DFT results

Compound; Space group; Method; Computed direct band gap [eV]
SbSeCl; P3m1, No. 156; r2SCAN+D3(BJ); 1.155